When interstitial F at the Σ5 (310)[001] symmetric tilt grain boundary in CsCl-type RhAl (one solute atom per 0.84 nm²) is calculated with PBEsol (remark: not checked against measurements), the lowest segregation energy relative to an interstitial site in bulk RhAl (negative = favored) is -3.16 eV.